PET-MAD-S 1.6 (machine-learned potential) predicts that CdPbSeTe (space group P4/nmm) has a lowest optical phonon at the zone centre (negative if imaginary) of -85.73 cm⁻¹.